First-principles data

According to vdW-DF-C09, a sheet of CaC12 [P6/mmm] (1 layer) has a mean density of states in a window of roughly ±0.2 eV centred on E_F of 0.199 states/eV per atom. At the MGGAC level, a (010)-oriented surface of orthorhombic AuAl [Pnma] (8.8 Å thick film) (remark: doubtful) shows a mean density of states in a window of roughly ±0.2 eV centred on E_F of 0.251 states/eV per atom. At the r2SCAN+D3(BJ)-ATM level, a (110)-oriented surface of cubic TiCu₂Ga [Fm3̄m] (4.2 Å thick film) shows a mean density of states in a window of roughly ±0.2 eV centred on E_F of 0.863 states/eV per atom. At the DFT-PBEsol level, tetragonal Sc₂Zn₂Sn [P4/mbm] (remark: doubtful) shows a mean density of states in a window of roughly ±0.2 eV centred on E_F of 0.511 states/eV per atom. At the HSE12 level, ScNbGe [I4/mmm] shows a mean density of states in a window of roughly ±0.2 eV centred on E_F of 0.611 states/eV per atom. According to DFT-PBEsol, a (100)-oriented surface of tetragonal PtAg₃ [I4/mmm] (6.1 Å thick film) has a mean density of states in a window of roughly ±0.2 eV centred on E_F of 0.320 states/eV per atom. According to DFT-r2SCAN, a nanosheet of rhombohedral VSn₂S₆ [R3̄] (thickness 1 layer) has a mean density of states in a window of roughly ±0.2 eV centred on E_F of 0.348 states/eV per atom. At the DFT-HSE06 level, a (101)-oriented surface of tetragonal Ca₂Rh [I4/mcm] (4.6 Å thick film) shows a mean density of states in a window of roughly ±0.2 eV centred on E_F of 0.488 states/eV per atom. At the DFT (LDA) level, cubic MgAgCuIn [F4̄3m] shows a mean density of states in a window of roughly ±0.2 eV centred on E_F of 0.210 states/eV per atom and a Fermi velocity averaged over the Fermi surface of 13.59 10⁵ m/s. At the DFT-PBEsol level, a (112̄0)-oriented surface of trigonal NiCu₅ [P3̄m1] (5.0 Å thick film) shows a mean density of states in a window of roughly ±0.2 eV centred on E_F of 0.618 states/eV per atom, a spin polarisation near the Fermi level of -31.53 % and a maximum atom-resolved spin moment of 0.412 Bohr magnetons. At the DFT (LDA) level, orthorhombic RbKPt₂O₄ [Amm2] shows a mean density of states in a window of roughly ±0.2 eV centred on E_F of 0.592 states/eV per atom. According to DFT-r2SCAN, a (0001) film of TaRu3 (about 9 Å thick, with Co for the outermost Ru) has a mean density of states in a window of roughly ±0.2 eV centred on E_F of 0.877 states/eV per atom, a spin polarisation near the Fermi level of -19.33 % and a maximum atom-resolved spin moment of 1.750 Bohr magnetons.